- BaMo0.7Zr0.3(PO4)2 (#2), random-alloy phase: r2SCAN+U alloy mixing energy E_mix 1.2 meV per atom, solid-solution interaction parameter W 0.071 eV per shared site, ρ 4.04 g/cm³, excess volume over the linear Vegard interpolation between end members 0.0 %